Calculated properties

gaseous ZrF, name: zirconium monofluoride
functional: ωB97M-V//ωB97X-D3(BJ)
remark: not checked against measurements
E(neutral) − E(anion) at the anion's equilibrium geometry: 0.88 eV

gaseous Rh(NH2)2, name: diamidorhodium
functional: CCSD(T)//ωB97X-D3(BJ)
remark: not checked against measurements; a ground state's spin is unsure; spin-contaminated
E(neutral) − E(anion) at the anion's equilibrium geometry: 1.51 eV

gaseous WOS, name: oxosulfidotungsten
functional: CCSD(T)//ωB97X-D3(BJ)
remark: not checked against measurements
E(neutral) − E(anion) at the anion's equilibrium geometry: 2.64 eV

gaseous RhCl(CO), name: carbonylchlororhodium
functional: B2GP-PLYP-D3(BJ)//ωB97X-D3(BJ)
remark: not checked against measurements
E(neutral) − E(anion) at the anion's equilibrium geometry: 3.20 eV

gaseous Rh(Me-amd)(CO), name: carbonyl(N,N'-dimethylacetamidinato)rhodium
functional: PBE0-D3(BJ)//ωB97X-D3(BJ)
remark: not checked against measurements; lacks the spin-orbit correction
E(neutral) − E(anion) at the anion's equilibrium geometry: 1.72 eV

gaseous ZnO, name: zinc monoxide
functional: PBE0-D3(BJ)//ωB97X-D3(BJ)
remark: not checked against measurements
E(neutral) − E(anion) at the anion's equilibrium geometry: 2.12 eV

gaseous ZrCl(NMe2), name: chloro(dimethylamido)zirconium
functional: B2GP-PLYP-D3(BJ)//ωB97X-D3(BJ)
remark: not checked against measurements
E(neutral) − E(anion) at the anion's equilibrium geometry: 0.86 eV

gaseous Si(nPr)F3, name: trifluoro(propyl)silane
functional: PBE0-D3(BJ)//ωB97X-D3(BJ)
remark: not checked against measurements; the ion is at best metastable
E(neutral) − E(anion) at the anion's equilibrium geometry: 1.68 eV

gaseous FeF(CO)3, name: tricarbonylfluoroiron
functional: PBE0-D3(BJ)//ωB97X-D3(BJ)
remark: not checked against measurements
E(neutral) − E(anion) at the anion's equilibrium geometry: 3.09 eV

gaseous Y(MeCp), name: (methylcyclopentadienyl)yttrium
functional: r²SCAN-D4//ωB97X-D3(BJ)
remark: not checked against measurements
E(neutral) − E(anion) at the anion's equilibrium geometry: 0.86 eV

gaseous FeO(OH), name: hydroxooxoiron
functional: CCSD(T)//ωB97X-D3(BJ)
remark: not checked against measurements
E(neutral) − E(anion) at the anion's equilibrium geometry: 2.05 eV

gaseous HfMeF, name: fluoro(methyl)hafnium
functional: CCSD(T)//ωB97X-D3(BJ)
remark: not checked against measurements; spin-contaminated
E(neutral) − E(anion) at the anion's equilibrium geometry: 0.70 eV